Computed values

At the LDA level, AuKO6Se (space group P312) shows a hole mass (harmonic mean over directions) of 3.647 m_e. According to r2SCAN, N6Nb5Zr (space group R32) ((10-10)-plane biaxial strain: +4.5%, cell clamped out of plane) has a mean distance to the nearest neighbour of 2.255 Å, a shortest distance from Nb to its first shell of neighbours of 2.234 Å and a longest distance from Nb to its first shell of neighbours of 2.341 Å.